DFT (PBEsol) run on Cu (Fm-3m), solute Si on the (111) surface, unreconstructed, with the A step (close-packed, with a square microfacet), on the vicinal (557) surface with terraces 12.4 Å wide, one Si per 7.6 Å of step, with Si in place of a top-layer Cu atom in the terrace's middle (remark: converged only to about 0.04 eV) finished: work-function shift Δφ with respect to the clean surface = 0.03 eV